Calculated properties

formula & functional & mean density of states in a window of roughly ±0.2 eV centred on E$_F$ [states/eV per atom] & mean magnitude of the group velocity on the Fermi surface [10⁵ m/s] & energy relative to fcc [meV per atom] \\
\hline
β-titanium & DFT-PBE & 2.317 & 2.932 & 54.44 \\